Task: estimate the mTASK result for Mn₃Sn₂ (space group Pnma, no. 62) (-2.25% biaxial (001) strain at constant perpendicular cell length).
Answer: net magnetic moment μ 2.07 μ_B/atom

Task: estimate the r2SCAN result for Ti2MoC2 (space group P-6m2).
Answer: enthalpy of formation -0.61 eV atom⁻¹